With r²SCAN with HSE06 band edges, we obtain for an indium vacancy defect in Sr2InNbO6 (No. 14) (remark: further charges may be stable) a number of unpaired electrons in the +3 charge state of 0.00, a number of unpaired electrons in the +2 charge state of 1, a number of unpaired electrons in the +1 charge state of 0.00 and a number of unpaired electrons in the -3 charge state of 0.00. Calculations on a pair made of silicon substituting for hafnium and barium substituting for hafnium in baddeleyite-type hafnia with r2SCAN meta-GGA (remark: the host may rearrange around Ba_Hf–Si_Hf(0); the host may rearrange around Ba_Hf(0)) yield an Eb (positive if bound) for (Ba_Hf–Si_Hf)[0] formed from Ba_Hf[0] + Si_Hf[0] of 2.09 eV. Calculations on interstitial H in WMoS4 (Amm2) (in the growth that favours it most) with r²SCAN+rVV10 with HSE06 band edges yield an E_form (EF at midgap) of 2.14 eV. With r2SCAN meta-GGA, we obtain for dilute oxygen substituting for carbon in Ti5Al2C3 MAX phase (remark: with a chemical potential of -1.88 eV for the replaced atom) a solution energy referenced to the solute's elemental chemical potential of -5.80 eV. With r2SCAN meta-GGA, we obtain for the (001) face of CuAl (No. 62) (terminated by CuAl over CuAl) a mean of the two principal surface stresses (tension positive) of -0.2 N/m. Calculations on the (001) face of Sn2OF5 (No. 12) (terminated by a half-occupied layer of Sn over F) with r2SCAN meta-GGA yield a surface energy per unit area of 0.30 J m⁻². Calculations on a tellurium-on-selenium antisite defect in Mg2Cd2TeSe3 (No. 5) (Wyckoff position 4c at (0.25, 0.24, 0.26)) with r²SCAN+rVV10 with HSE06 band edges yield a (+1/0) donor level above the valence band of 0.11 eV and a (+1/0) donor level below the conduction band of 2.27 eV. Calculations on the (100) surface of Zn2Sn2Sb3P (C2) (ending in half a plane of Sb over ZnSn, from the bulk band edges) with HSE06 hybrid DFT yield an ionization energy of 4.83 eV.